First-principles data

crystal & method & ratio of absorption cross-section to particle volume for a small sphere suspended in water at wavelengths of 400 to 700 nm [μm²/μm³] & ratio of absorption cross-section to particle volume for a small sphere suspended in water at wavelengths of 700 to 1350 nm [μm²/μm³] \\
\hline
B2 LaCd & DFT (r2SCAN) & 23 & 5.6 \\